Simulation summary

HSE run on Si vacancy near the interface of SiO2 on Si(001) under 1.5% biaxial tension, depth 2.1 Å in Si (interface 1), site coordinated by 4 Si (remark: one site in one model; the defect moves or rebonds away from this site; includes a wider rearrangement of the stack; this method missed its lab check) finished: Fermi energy relative to the Si VBM at which charge states +2 and 0 are equally stable = 0.13 eV, E_CBM(Si) − ε(+2/0) = 0.74 eV, trap energy E_T − E_V for the +2/0 transition, with respect to the a-SiO2 valence band = 3.64 eV, E_CBM(a-SiO2) − ε(+2/0) = 3.83 eV
HISS run on V_O near the interfaces of a HfO2/SiO2 bilayer on Si(001), in a-HfO2, 2.7 Å from interface 2, the first SiO2–HfO2 interface, 3-fold Hf-coordinated site (remark: one site in one model; the same calculation in HSE06 missed its lab check) finished: Fermi energy relative to the Si VBM at which charge states +1 and 0 are equally stable = 0.95 eV